rVV10 gives Zn3Sn5O8 (P4mm) a volume of 17 Å³/atom. PET-OMAD-S (machine-learned potential) predicts that triclinic MgZnPb6S8 (P-1) has a volume of 23 Å³/atom. BEEF-vdW predicts that monoclinic CsKSr2STe2 (Cm) has a volume of 43 Å³/atom. HSE06 predicts that orthorhombic Li4CaSc3 (Cmmm) has a volume of 23 Å³/atom.